Computed values

- C₂P₂Ti₃V (P3m1, trigonal): PET-MAD-S 1.6 (machine-learned potential) average volume per atom 12 Å³/atom
- Pt4S2Se3Te3 (Cm), sheet, 1 layer: r²SCAN+D3(BJ) (remark: doubtful) E_vac − E_CBM 4.1 eV
- C₅NbSi₂Ti₂ (P3m1, trigonal), neutral Nb interstitial, 30-atom supercell: r²SCAN+SOC (remark: doubtful: the cells may differ in a second way, such as a distortion that only some of them made, so their differences needn't come from the stated change) N(E) within ~0.4 eV of EF 0.162 states/eV per atom
- rubidium copper zirconium sulfide (Rb₂Cu₂ZrS₄) (C2/m, monoclinic): SevenNet-l3i5 (machine-learned potential) average volume per atom 22 Å³/atom
- Mg-Y-Sc compound MgYSc₄ (P4/mmm, tetragonal), La incorporated on the Y sublattice, substitution level 1/4: MACE-MPA-0 (machine-learned potential) ΔE_sub 0.1 eV
- La-Rh-In-Sn compound La₂Rh₄InSn₃ (P4̄m2, tetragonal), neutral Rh interstitial, 30-atom supercell: PBEsol greatest distance moved by any host atom 2.040 Å
- gadolinium zirconium oxide (Gd₂ZrO₅) (Cmcm, orthorhombic): r²SCAN+SOC electron band mass 0.60 m0
- La₂O₇Si₂ (C2/m, monoclinic), N incorporated on the O sublattice (site 1 of 3), substitution level 1/21: r2SCAN cell spin magnetic moment 1 μB, highest spin magnetic moment among all atomic sites 0.605 μB
- SrAgCu2Sb2 (P-3m1), (10-10) surface, 11.4 Å film: SOGGA workfunction 4.3 eV
- As₅BiY₆ (C2/m, monoclinic): r2SCAN cell length a 7.244 Å, lattice parameter b 12.54 Å, c 7.234 Å
- Sc-Pd-Zn-In compound Sc₂Pd₄ZnIn (R3̄m, rhombohedral), (101̄0)-oriented surface, t_film = 3.9 Å: PBEsol E_surf 1.5 J/m²
- L12 Ni3Sn (Pm-3m), Ga substituting for Ni, 1 in 24: PBEsol ΔE_sub 0.1 eV
- W-Mn-Ru compound WMnRu₂ (Fm3̄m, cubic), Mo incorporated on the W sublattice, substitution level 1/8: PBEsol+DMFT maximum dynamically screened moment of a d shell in the paramagnetic state 3.734 μB, highest instantaneous on-site magnetic moment of the d electrons 3.871 μB
- ordered In₀.₇₅Ga₀.₂₅P₀.₂₅Sb₀.₇₅ (R3m, rhombohedral): optB86b-vdW N(E) within ~0.4 eV of EF 0.070 states/eV per atom
- KMo3Te3 (P63/m): PET-OMat-S (machine-learned potential) Hill shear modulus 16.16 GPa, isotropic Young's modulus in the Voigt–Reuss–Hill (VRH) scheme 39.97 GPa, stiffness matrix element C11 29.37 GPa, stiffness matrix element C12 10.55 GPa, stiffness matrix element C13 9.52 GPa, stiffness matrix element C33 163.3 GPa
- Ga3Al2P2Sb3 (R3m), neutral Ga-on-Al antisite (next to 3 P and 1 Sb), 30-atom cell, from the pure elements: HSE06 (remark: doubtful: it includes the strain energy of another functional's geometry) formation enthalpy 0.4 eV